Computed values

Task: estimate the rev-vdW-DF2 result for NbScS2Se2 (space group P3m1) (remark: doubtful).
Answer: density of states within about 0.4 eV of the Fermi level 0.739 states/eV per atom